| Crystal | Space group | System | Method | Remark | Result |
|---|---|---|---|---|---|
| TaMoS4 | P1 | - | optB88-vdW | - | density of states within about 0.4 eV of the Fermi level 0.473 states/eV per atom |
| Sn3Ge3Se2Te4 | P1 | neutral interstitial hydrogen, 24-atom cell | r2SCAN+rVV10 | - | largest shift of a host atom 0.327 Å |
| Al4AsSb3 | P3m1 | - | MACE-MPA-0 (machine-learned potential) | - | lowest optical phonon at the zone centre (negative if imaginary) 42.98 cm⁻¹ |
| AuBa2P | R-3m | - | DFT-PBEsol | - | bulk modulus 30 GPa |
| CuNiLaCa | Amm2 | (010) slab, 7.9 Å film | rev-vdW-DF2 | - | work function 3.28 eV |
| Ca2Ag6Zn | P-3m1 | - | DFT-HSE06 | - | density of states within about 0.4 eV of the Fermi level 0.294 states/eV per atom |
| Rb2FrBr3 | P-3m1 | (10-10) slab, 12.8 Å film | SG4 | - | calculated band gap 2.98 eV |
| PtGeTe | P2_13 | (001) slab, 15.6 Å film | DFT-HSE06 | - | calculated smallest direct gap 0.551 eV |
| ScSbO4 | P2_1/c | neutral vacancy on the antimony sublattice, 24-atom cell | TASK | doubtful | calculated widest gap near the Fermi level 2.342 eV |
| Ni3Rh2 | R-3m | (10-11) slab, 8.9 Å film | DFT-PBEsol | - | density of states within about 0.2 eV of the Fermi level 1.720 states/eV per atom; spin polarisation near the Fermi level -31.98 %; largest spin moment on one atom 0.765 μB |
| AgNiCa2C | P4/mmm | neutral vacancy on the silver sublattice, 30-atom cell | optPBE-vdW | - | density of states within about 0.4 eV of the Fermi level 0.419 states/eV per atom |
| TaNb3Zr2Ge4 | Pm | - | MS-PBEl | doubtful: it includes the strain energy of another functional's geometry | energy of formation -0.64 eV/atom |